{"formula": "Mg2NBr", "sg": "Pna21", "xc": "PBE", "E_form [eV per atom]": -0.9}